Computed values

According to r2SCAN+rVV10, the band of the bend of CH bonded to two C and Hf (mixed with the rock of CH3 bonded to N; the 3rd highest in wavenumber of 6 such; 2 modes per cell) at the reacting site after the step O-H* + HfCp(NMe2)3 → O-Hf(C5H5)(NMe2)2* + HNMe2 on hydroxylated α-cristobalite SiO2(101) (single silanols, 4.9 OH/nm²) (1.6 nm² cell) (remark: such values missed their lab check in r2SCAN+rVV10; the product may have lower forms) has a harmonic wavenumber (intensity-weighted mean) of 1086 cm-1. According to r2SCAN+rVV10, the band of the scissor of SiH2 bonded to two Si (one mode per cell) at the reacting site before the step SiH2* → Si* + H2(g) (bridging the two atoms of one dimer (Si and Si)) on otherwise clean Si(001)-2×1 (2.4 nm² cell) has a harmonic wavenumber of 880 cm-1 and a harmonic wavenumber with D in place of H of 645 cm-1. According to rev-vdW-DF2, the band of the wag of NH2 bonded to Hf and Si (mixed with the Si-N stretch of NH2 bonded to Hf and Si; the lower in wavenumber of 2 such; one mode per cell) at the reacting site after the step N-H* + Hf(OMe)4 → N-Hf(OMe)3* + MeOH on β-Si3N4(0001) functionalized with NH2 at 6.0/nm² and NH at 6.0/nm² (1.5 nm² cell) (remark: such values missed their lab check in r2SCAN+rVV10; the product may have lower forms) has a harmonic wavenumber of 764 cm-1. At the GGA-PBEsol level, the band of the bend of OH bonded to two Hf (the 2nd highest in wavenumber of 5 such; one mode per cell) at the reacting site after the step O-H* + HfCl4 → O-HfCl3* + HCl on OH-covered monoclinic HfO2(-111) (2.3 terminal OH nm⁻², 2.3 bridging OH nm⁻²) (1.3 nm² cell) (remark: such values missed their lab check in r2SCAN+rVV10; the product may have lower forms) shows a harmonic wavenumber of 1029 cm-1. According to rev-vdW-DF2, the band of the symmetric C-H stretch of CH3 bonded to Si (3 modes per cell) at the reacting site after the step O-H* + SiMe3(NMe2) → O-SiMe3* + HNMe2 on amorphous Al2O3 slab bearing 7.2 OH per square nanometer of surface (1.1 nm² cell) (remark: such values missed their lab check in r2SCAN+rVV10; one small patch, and a learned potential made the glass; the product may have lower forms) has a harmonic wavenumber (intensity-weighted mean) of 2925 cm-1. At the r²SCAN level, the P–C complex (P_Si–C_i) in 4H-SiC (4H polytype, charge 0, Cs symmetry, local vibrational mode: the 4th highest of 4, mostly of atoms other than the defect's C and P, in a phonon gap) (remark: its lab check passed, but had no case like this) shows a harmonic wavenumber of 656 cm-1 and a harmonic wavenumber (¹³C in place of ¹²C at the defect's C) of 656 cm-1.